{"compound": "rhombohedral Ga2AlBSb4", "space_group": "R3m, rhombohedral", "system": "neutral interstitial Sb, supercell of 32 atoms", "method": "DFT-LDA", "density of states N(E) averaged over approximately EF ± 0.4 eV [states/eV per atom]": 0.132}
{"compound": "trigonal HfNbS4", "space_group": "P-3m1, trigonal", "system": "neutral Hf-on-Nb antisite, supercell of 24 atoms", "method": "PBE+D3(BJ)", "density of states N(E) averaged over approximately EF ± 0.4 eV [states/eV per atom]": 0.291}
{"compound": "rutile CrO2", "system": "neutral O vacancy, supercell of 24 atoms", "method": "PW91", "density of states N(E) averaged over approximately EF ± 0.4 eV [states/eV per atom]": 0.320, "spin polarization around the Fermi energy [%]": 99.22, "total spin moment ms of the cell [μ_B]": 18, "highest spin magnetic moment among all atomic sites [μ_B]": 2.273}
{"compound": "cubic CoNi3Al4", "space_group": "Im-3m, cubic", "system": "neutral interstitial B, supercell of 32 atoms", "method": "DFT (PBE)", "remark": "doubtful: a missing or small moment may come from starting with too little spin, or none", "density of states N(E) averaged over approximately EF ± 0.4 eV [states/eV per atom]": 0.496}
{"compound": "BaSn5", "space_group": "P6/mmm", "method": "DFT (PBEsol)", "density of states N(E) averaged over approximately EF ± 0.4 eV [states/eV per atom]": 0.488}
{"compound": "monoclinic Ta4Nb3MoC6", "space_group": "Pm, monoclinic", "method": "DFT (PBEsol)", "density of states N(E) averaged over approximately EF ± 0.4 eV [states/eV per atom]": 0.324, "energy relative to the composition-weighted average of Ta2Nb2C3 and Ta2Mo2C3 in their R3m forms [meV atom⁻¹]": -42.97}
{"compound": "hexagonal Ag3Li3Ga2", "space_group": "P-6m2, hexagonal", "method": "optB86b-vdW", "density of states N(E) averaged over approximately EF ± 0.4 eV [states/eV per atom]": 0.344}
{"compound": "rock-salt TiN", "space_group": "Fm-3m", "system": "B substituting for N, 1 in 16", "method": "DFT (PBEsol)", "density of states N(E) averaged over approximately EF ± 0.4 eV [states/eV per atom]": 0.396}
{"compound": "monoclinic IrPtPd2Si4", "space_group": "Pm, monoclinic", "method": "DFT (PBEsol)", "density of states N(E) averaged over approximately EF ± 0.4 eV [states/eV per atom]": 0.232, "G_Hill [GPa]": 83.27, "E_VRH [GPa]": 218.5, "νH": 0.312}
{"compound": "Si2CGe", "space_group": "P3m1", "method": "PBE+D3(BJ)", "density of states N(E) averaged over approximately EF ± 0.4 eV [states/eV per atom]": 0.168}
{"compound": "trigonal MoSTe", "space_group": "P3m1, trigonal", "system": "neutral Mo vacancy (site 4 of 4), supercell of 36 atoms", "method": "DFT-LDA", "density of states N(E) averaged over approximately EF ± 0.4 eV [states/eV per atom]": 0.266}
{"compound": "monoclinic TaWS4", "space_group": "Cm, monoclinic", "method": "PBE+D3(BJ)", "density of states N(E) averaged over approximately EF ± 0.4 eV [states/eV per atom]": 0.396}